Task: estimate the DFT-LDA result for the (110) surface of LiSn in P2/m (8.1 Å film) (remark: doubtful).
Answer: density of states within about 0.2 eV of the Fermi level 0.349 states/eV per atom

Q: What does GGA-PBEsol give for Al2 Ga1 In3 N6 in P31m, No. 157?
A: The hole mass (harmonic mean over directions) is 0.339 m_e, the shear modulus (Hill average) is 73.90 GPa, the Young's modulus (Hill average) is 192.0 GPa, the highest zone-centre vibration of the computed cell is 698.2 cm⁻¹, the energy of mixing from InGaN2 and InAlN2 in the P3m1 structure is -0.794 meV/atom and the Poisson's ratio (Hill average) is 0.299.

Q: What does r²SCAN+D3(BJ) give for the point defect Bi_Se (site 2 of 2) in 3R-GaSe (1 of 14 replaced)?
A: The substitution energy is 2.33 eV.

Q: What does GGA-PBEsol give for Co1 Pt1 Si2(010) surface in Pmc21, No. 26 (11.8 Å thick)?
A: The surface energy is 2.35 J/m2.